Calculated properties

At the MACE-MPA-0 (machine-learned potential) level, orthorhombic Zr4O7Se [Pmm2] shows a formation energy of -3.1 eV/atom.
According to PBE, trigonal TiZrVN3 [P3m1] (remark: doubtful: it includes the strain energy of another functional's geometry) has a formation energy of -1.6 eV/atom.